## A-type La2O3, scandium incorporated on the lanthanum sublattice, charge -1, spin 1/2, about Cs symmetry, nucleus: O with 4 La at 2.32 to 2.43 Å, 2.34 Å from the atom with the most spin, mean of 2 alike
r2SCAN on HSE06 geometries results
remark: the cell is far too small for this state; in a test radical the isotropic part was over 25% off the all-electron value
isotropic ¹⁷O hyperfine coupling a: -3.75 MHz
axial ¹⁷O hyperfine coupling b (A∥ = a + 2b): -3.69 MHz

## baddeleyite-type HfO2, tungsten incorporated on the hafnium sublattice complexed with the oxygen vacancy, O site, CN = 4 (Hf), d_avg = 2.20 Å, M = 2 μB (q = +2), 1 μB (q = +1), metastable at q = +2
HSE06 results
remark: the host also self-traps holes; such barriers missed their lab check, and real ones can be far lower
classical capture barrier from the configuration-coordinate curves (hole capture at charge +1): 1.14 eV
Marcus capture barrier (hole capture at charge +1): 0.91 eV

## reaction Ni(tmeda)Cl2* → NiCl2* + tmeda* on Al/Ni-terminated NiAl(110) precovered with 11.0 H per nm², 1.64 nm² cell, tmeda: tetramethylethylenediamine
harmonic transition-state theory on RPBE//rev-vdW-DF2 results
remark: any barrier to entering the layer is left out; only an estimate, as no saddle converged; may be too fast, as any rise to the separated fragments isn't counted; may be bound too weakly, as this method favours another spin
log10 of the reaction probability per collision from the gas (300 °C, if the layer doesn't block it): -8.5

## non-polar orthorhombic (Pbcn) HfO2 with Ba on 6.25% of the cation sites and Nb on 12.5% of the cation sites, stress-free, one quasi-random Hf26Nb4Ba2O64 cell
r2SCAN+rVV10 results
effective coordination number of Nb: 5.5
mean bond length of Nb: 1.986 Å
effective coordination number of Hf: 5.8
mean bond length of Hf: 2.087 Å
effective coordination number of Ba: 7.1
mean bond length of Ba: 2.566 Å

## aqueous [Mn(C2H3O2)(OH)(H2O)4], distorted octahedral, sextet, ligand bound by 1 carboxyl O; ligand, in any protonation state: acetate
ωB97M-V/SMD//B3LYP-D4 with no outer waters results
Wiberg bond order from Mn to the ligand's carboxyl O: 0.20
Wiberg bond order from Mn to hydroxide: 0.29
lowest Wiberg bond order from Mn to water: 0.09
highest Wiberg bond order from Mn to water: 0.14

## amorphous oxide with a metal composition of In:Ga:Zn = 1:1:2, Zn atom (bonded to 4 O; 2.95 Å from the defect) at an O vacancy (charge +2; the missing O was bonded to 1 Ga and 3 Zn; nearest metals Zn at 2.1 Å, Zn at 2.3 Å, Ga at 2.9 Å, Zn at 2.9 Å and Zn at 3.4 Å)
HSE06 on r2SCAN geometries results
remark: such values missed their lab check; a learned potential made the glass; the sign means little, as η is near 1
quadrupole coupling C_Q of ⁶⁷Zn: -28.4 MHz

## HF/4H-SiC(11-20) at 14.9 HF nm⁻², from the clean surface, 1.07 nm² surface cell
r2SCAN+rVV10 results
remark: a rebuilt layer, which a real surface needn't reach; from a provisional projection
mean F-Si ICOHP (added F bonded to 1 Si): -8.67 eV
mean F-Si bond order ICOBI (added F bonded to 1 Si): 0.66

## amorphous gallium-zinc oxide (2:1 Ga:Zn), O atom (bonded to 2 Ga and 1 Zn; 3.90 Å from the defect) at an O vacancy holding one H (charge +1; as H on metal; the missing O was bonded to 2 Ga and 1 Zn; nearest metals Ga at 1.9 Å, Zn at 2.0 Å, Ga at 2.5 Å, Ga at 2.5 Å and Zn at 3.5 Å)
r²SCAN results
remark: not checked against measurements; a learned potential made the glass; includes a lasting rearrangement of the glass; without the cell's charged background, about 0.2 eV higher per unit of positive charge; with the core hole its sign may differ
initial-state O 1s binding-energy shift (relative to its element's mean in the defect-free film): 0.18 eV
initial-state O 1s binding-energy shift (relative to the same atom without the defect): 0.06 eV